- the reaction CH3OH* → CH2OH* + H* on Si-terminated C49-TiSi2(021) (axes a < c < b): rev-vdW-DF2 stretched C-H bond length in the TS geometry (bond breaking) 1.63 angstrom, modulus of the imaginary harmonic frequency of the transition structure on a rigid slab 860 1/cm, net Bader charge of the adsorbate at the transition state -0.76 e, ZPE correction to the forward barrier -0.18 eV